Compound  System  Method  Remark  Result
extra H atom at an interstitial site near the amorphous HfO₂/amorphous InGaZnO₄ interface  site in a-InGaZnO₄ at 5.4 Å from interface no. 2, coordinated by 1 O in the +1 state and by 1 O in the -1 state  HISS  one site in one model; one charge is only metastable; the H stays a proton, with its electrons on the stack's own atoms; its depth differs with its charge; the same calculation in HSE06 missed its lab check  (+1/0) charge transition level above the a-InGaZnO₄ VBM 4.57 eV
C on O's site near the interface of amorphous SiO₂ on amorphous InGaZnO₄ (model 2)  a-InGaZnO₄ side of interface 1, d = 4.0 Å  TASK  one site in one model; a metastable level in HSE06; includes a wider rearrangement of the stack; an unsure charge correction; the same calculation in HSE06 missed its lab check  (+3/+2) charge transition level above the a-InGaZnO₄ VBM 1.11 eV